At the r²SCAN on r²SCAN+rVV10 geometries level, the reaction Si-H + NH3 → Si-NH2 + H2 of one molecule with one Si-H bond in amorphous Si<sub>40</sub>C<sub>44</sub>H<sub>60</sub> (SiC:H, [H] = 42 at.%) (at one 1.49 Å bond picked as typical, with the attacked Si bonded to 1 H, 2 C and 1 Si, and the leaving H to 1 Si) (remark: not checked against measurements; the glass is a bond-switching model) shows a reactant complex energy with respect to the isolated molecule and the empty glass of 0.11 eV.

At the r²SCAN on r²SCAN+rVV10 geometries level, the reaction Si-CH3 + HCl → Si-Cl + CH4 of one molecule with one Si-CH3 bond in Si<sub>27</sub>C<sub>18</sub>O<sub>45</sub>H<sub>54</sub> model of organosilicate glass (SiCOH) with a methyl-to-silicon ratio of 2:3 (single site chosen for a low-energy transition state: bond length 1.83 Å, Si under attack with 3 O and 1 C neighbors, departing C with 3 H and 1 Si neighbors and angles to the bond of 111°, 111° and 111°) (remark: not checked against measurements; the glass is a bond-switching model) shows a reactant complex energy with respect to the isolated molecule and the empty glass of 0.02 eV.